rev-vdW-DF2 predicts that an ordered monolayer of the sulfonic acid C6H6O3S (R-SO3H → RSO3* + ½ H2, R = phenyl) on adsorbate-free Mo(110) surface (Γ = 4.77 molecules nm⁻², 2/cell) (remark: not checked against measurements) has a ΔE_rxn per molecule (vs uncoated surface + gas, negative if favourable) of -2.90 eV, an areal reaction energy ΔE/A (uncoated surface and gas as reference, ΔE < 0 favorable) of -13.8 eV/nm² and a work function of the bare surface of 4.84 eV. rev-vdW-DF2 gives an ordered monolayer of the thiol C10H5F17S (R-SH → RS* + ½ H2, R = 1H,1H,2H,2H-perfluorodecyl) on bare CoSi2(111), ending in a Si-Co-Si trilayer (2.34 molecules per nm², 2 per cell) (remark: not checked against measurements) a ΔE_rxn per molecule (vs uncoated surface + gas, negative if favourable) of -2.08 eV, an areal reaction energy ΔE/A (uncoated surface and gas as reference, ΔE < 0 favorable) of -4.9 eV/nm² and a work function of the bare surface of 5.31 eV. optB88-vdW on rev-vdW-DF2 geometries predicts that an ordered monolayer of the carboxylic acid C7HF5O2 (R-COOH → RCOO* + H*, R = pentafluorophenyl, H* on a surface anion) on clean α-Al2O3(0001) surface (Γ = 3.41 molecules nm⁻², 2/cell) (remark: not checked against measurements) has a ΔE_rxn per molecule (vs uncoated surface + gas, negative if favourable) of -3.08 eV. BEEF-vdW on rev-vdW-DF2 geometries gives an ordered monolayer of the alkene C12H7F17 (C-H* + R-CH=CH2 → C-CH2CH2R*, R = 1H,1H,2H,2H-perfluorodecyl) on diamond(111), with one H on each top C atom (3.04 molecules per nm², 1 per cell) (remark: not checked against measurements) a ΔE_rxn per molecule (vs uncoated surface + gas, negative if favourable) of -0.73 eV. optB88-vdW on rev-vdW-DF2 geometries gives an ordered monolayer of the amine C10H6F17N (R-NH2 → RNH2*, R = 1H,1H,2H,2H-perfluorodecyl) on bare (100) surface of TiN (Γ = 2.8 molecules nm⁻², 1/cell) (remark: not checked against measurements) a ΔE_rxn per molecule (vs uncoated surface + gas, negative if favourable) of -2.04 eV. optB88-vdW on rev-vdW-DF2 geometries predicts that an ordered monolayer of the thiol C18H38S (R-SH → RS* + ½ H2, R = octadecyl) on adsorbate-free Re(0001) surface (Γ = 3.81 molecules nm⁻², 1/cell) (remark: not checked against measurements) has a ΔE_rxn per molecule (vs uncoated surface + gas, negative if favourable) of -4.04 eV. rev-vdW-DF2 gives an ordered monolayer of the thiol C6H5F9S (R-SH → RS* + H*, R = 1H,1H,2H,2H-perfluorohexyl, H* on a surface anion) on bare GaN(10-10) (2.03 molecules per nm², 1 per cell) (remark: not checked against measurements) a ΔE_rxn per molecule (vs uncoated surface + gas, negative if favourable) of -3.17 eV and an areal reaction energy ΔE/A (uncoated surface and gas as reference, ΔE < 0 favorable) of -6.4 eV/nm². optB88-vdW on rev-vdW-DF2 geometries gives an ordered monolayer of the thiol C2H6S (R-SH → RS* + H*, R = ethyl, H* on a surface anion) on bare (10-10) surface of AlN (Γ = 2.59 molecules nm⁻², 2/cell) (remark: not checked against measurements) a ΔE_rxn per molecule (vs uncoated surface + gas, negative if favourable) of -3.21 eV. optB88-vdW on rev-vdW-DF2 geometries predicts that an ordered monolayer of the carboxylic acid C13H23F3O2 (R-COOH → RCOO* + ½ H2, R = 12,12,12-trifluorododecyl) on bare (110) surface of NiAl (Γ = 2.89 molecules nm⁻², 1/cell) (remark: not checked against measurements) has a ΔE_rxn per molecule (vs uncoated surface + gas, negative if favourable) of -3.01 eV. optB88-vdW on rev-vdW-DF2 geometries predicts that an ordered monolayer of the phosphonic acid C12H11O3P (R-PO(OH)2 → RPO3H* + ½ H2, R = biphenyl-4-yl) on adsorbate-free Al(111) surface (Γ = 3.63 molecules nm⁻², 1/cell) (remark: not checked against measurements; a thicker slab binds a little more weakly) has a ΔE_rxn per molecule (vs uncoated surface + gas, negative if favourable) of -3.57 eV. optB88-vdW on rev-vdW-DF2 geometries gives an ordered monolayer of the thiol C12H23F3S (R-SH → RS* + ½ H2, R = 12,12,12-trifluorododecyl) on adsorbate-free Ag(111) surface (Γ = 3.47 molecules nm⁻², 1/cell) (remark: not checked against measurements; without the metal adatoms that real thiolates bind) a ΔE_rxn per molecule (vs uncoated surface + gas, negative if favourable) of -2.15 eV. optB88-vdW on rev-vdW-DF2 geometries gives an ordered monolayer of the carboxylic acid C11H5F17O2 (R-COOH → RCOO* + ½ H2, R = 1H,1H,2H,2H-perfluorodecyl) on adsorbate-free Nb(110) surface (Γ = 2.61 molecules nm⁻², 1/cell) (remark: not checked against measurements; a carboxylate has bent over, and binds through its carbon too) a ΔE_rxn per molecule (vs uncoated surface + gas, negative if favourable) of -4.27 eV. optB88-vdW on rev-vdW-DF2 geometries gives an ordered monolayer of the carboxylic acid C9H18O2 (R-COOH → RCOO* + H*, R = octyl, H* on a surface anion) on adsorbate-free rutile-type TiO2(110) (Γ = 2.61 molecules nm⁻², 1/cell) (remark: not checked against measurements; sensitive to the slab's thickness) a ΔE_rxn per molecule (vs uncoated surface + gas, negative if favourable) of -2.57 eV. optB88-vdW on rev-vdW-DF2 geometries predicts that an ordered monolayer of the phosphonic acid C7H9O3P (R-PO(OH)2 → RPO3H* + ½ H2, R = benzyl) on adsorbate-free Co(0001) surface (Γ = 3.17 molecules nm⁻², 1/cell) (remark: not checked against measurements) has a ΔE_rxn per molecule (vs uncoated surface + gas, negative if favourable) of -2.35 eV. rev-vdW-DF2 gives an ordered monolayer of the phosphonic acid C11H23O3P (R-PO(OH)2 → RPO3H* + H*, R = undec-10-enyl, H* on a surface anion) on clean monoclinic WO3(001) (Γ = 1.84 molecules nm⁻², 1/cell) (remark: not checked against measurements; protons moved, so the layer isn't quite the equation's product) a ΔE_rxn per molecule (vs uncoated surface + gas, negative if favourable) of -2.72 eV and an areal reaction energy ΔE/A (uncoated surface and gas as reference, ΔE < 0 favorable) of -5.0 eV/nm². r2SCAN+rVV10 on rev-vdW-DF2 geometries predicts that an ordered monolayer of the alcohol C8H18O (R-OH → RO* + H*, R = octyl, H* on a surface anion) on bare (110) surface of RuO2 (Γ = 5.1 molecules nm⁻², 2/cell) (remark: not checked against measurements; r2SCAN+rVV10's magnetism here may be an artefact; protons moved, so the layer isn't quite the equation's product; without spin, though the layer may be magnetic) has a ΔE_rxn per molecule (vs uncoated surface + gas, negative if favourable) of -2.13 eV.